DFT results

oxygen vacancy near the a-Al2O3/a-InGaZn4O7 interface (1.4 Å into the amorphous InGaZn4O7 from interface 2, total charge +1, reaction: H in the O vacancy → the vacancy + H on a nearby anion) was studied in HSE (remark: one path at one site in one model; the products have a lower arrangement; not checked against measurements), where its reverse barrier equals 0.88 eV and its reaction energy equals 0.87 eV.